{"formula": "an O vacancy with added N near the interface of amorphous HfO2 on amorphous SiO2", "case": "1.2 Å into the amorphous HfO2 from interface 1", "xc": "HSE06", "remark": "one site in one model; the passivant doesn't stay bonded at the defect", "M_tot (spin) for charge state +5 [μB]": 0.00, "shortest bond length of the N atom, to O, charge state +5 [Å]": 1.206, "atomic charge of N in the intrinsic atomic orbital basis, charge state +5 [e]": 0.36}
{"formula": "interstitial O near SiO2-covered polar faces of GaN", "case": "0.2 Å into the GaN from interface 1, the Ga face, (0001), of GaN against SiO2, bonded to 2 Ga + 1 N at charge +2, bonded to 3 Ga at charge -2", "xc": "HSE06", "remark": "one site in one model", "M_tot (spin) for charge state -2 [μB]": 0.00, "shortest bond length of the O atom, to Ga, charge state -2 [Å]": 1.859, "atomic charge of O in the intrinsic atomic orbital basis, charge state -2 [e]": -0.79}
{"formula": "an O vacancy near the interface of SiO2 on relaxed Si0.25Ge0.75(001)", "case": "2.9 Å into the amorphous SiO2 from interface 2, at a site bonded to 2 Si", "xc": "HSE06", "remark": "one site in one model", "M_tot (spin) for charge state +2 [μB]": 0.00, "shortest distance between Si atoms on opposite sides of the vacancy, charge state +2 [Å]": 4.78}
{"formula": "zinc substituting for aluminum near the interface of amorphous Al2O3 on amorphous InGaZnO4", "case": "d = 0.0 Å from interface 1 into a-InGaZnO4, local coordination 5 × O", "xc": "HSE06", "remark": "one site in one model", "M_tot (spin) for charge state +1 [μB]": 0.00, "shortest bond length of the Zn atom, to O, charge state +1 [Å]": 1.842, "atomic charge of Zn in the intrinsic atomic orbital basis, charge state +1 [e]": 1.55}
{"formula": "carbon interstitial (C_i) in the vicinity of the Al2O3–4H-SiC(0001) interface", "case": "C-face (000-1) 4H-SiC/a-Al2O3 interface 2, 0.5 Å on the Al2O3 side, bonded to 1 C + 3 Si in the +2 state and to 2 Al + 1 C + 1 Si in the -4 state", "xc": "HSE06", "remark": "one site in one model; its depth differs with its charge", "M_tot (spin) for charge state +1 [μB]": 1, "shortest bond length of the C atom, to C, charge state +1 [Å]": 1.361, "atomic charge of C in the intrinsic atomic orbital basis, charge state +1 [e]": -0.73, "largest Hirshfeld atomic magnetic moment, on C, in charge state +1 [μB]": 0.40}
{"formula": "a Si vacancy near the interface of SiO2 on Si(001) (model 3)", "case": "4.9 Å into the Si from interface 1, at a site bonded to 4 Si", "xc": "HSE06", "remark": "one site in one model", "M_tot (spin) for charge state +1 [μB]": 1, "shortest distance between Si atoms on opposite sides of the vacancy, charge state +1 [Å]": 2.78, "largest Hirshfeld atomic magnetic moment, on Si, in charge state +1 [μB]": 0.42}
{"formula": "one bromine atom on free-standing monolayer hexagonal BN with a B monovacancy whose 3 surrounding atoms are replaced by O", "case": "at its landing site", "xc": "rev-vdW-DF2 on r²SCAN+rVV10 geometries", "total spin magnetic moment [μB]": 1}
{"formula": "interstitial O near the interface of amorphous HfO2 on amorphous InGaZn4O7", "case": "0.3 Å into the amorphous HfO2 from interface 2, bonded to 1 O at charge +2, bonded to 1 Hf + 1 In + 1 Zn at charge -2", "xc": "HSE06", "remark": "one site in one model", "M_tot (spin) for charge state -1 [μB]": 1, "shortest bond length of the O atom, to Zn, charge state -1 [Å]": 1.999, "atomic charge of O in the intrinsic atomic orbital basis, charge state -1 [e]": -0.97, "largest Hirshfeld atomic magnetic moment, on O, in charge state -1 [μB]": 0.57}
{"formula": "V_O with 2 added H near the a-La2O3/a-SiO2 interface", "case": "1.8 Å deep in a-La2O3, measured from interface 1", "xc": "HSE06", "remark": "one site in one model", "M_tot (spin) for charge state 0 [μB]": 0.00}
{"formula": "CH at the Se site of a free-standing CdI2-type (1T) HfSe2 monolayer", "xc": "HSE06", "remark": "such sites, shapes and spins missed their lab check", "net spin magnetic moment (q = +1) [μB]": 0.0, "net spin magnetic moment (q = -1) [μB]": 0.0}
{"formula": "Si dangling bond (backed by three Si) with B in place of the Si near the interface of SiO2 on Si0.75Ge0.25(001) strained to Si", "case": "z = 0.8 Å into Si0.75Ge0.25, with z = 0 at interface 2", "xc": "HSE06", "remark": "one site in one model", "M_tot (spin) for charge state 0 [μB]": 0.00, "shortest bond length of the B atom, to Si, charge state 0 [Å]": 2.049, "atomic charge of B in the intrinsic atomic orbital basis, charge state 0 [e]": -0.40}
{"formula": "substitutional W on an Ga site with added F near the amorphous HfO2/amorphous InGaZnO4 interface", "case": "6.1 Å deep in a-InGaZnO4, measured from interface 1", "xc": "HSE06", "remark": "one site in one model", "M_tot (spin) for charge state +2 [μB]": 0.00}